Simulation summary

L12 PdFe₃ by DFT (PBE) → elastic stiffness c12 160.7 GPa, elastic stiffness c44 55.68 GPa, max. atomic spin moment m_s 2.741 μB, Poisson's ratio from the Hill-averaged bulk and shear moduli 0.443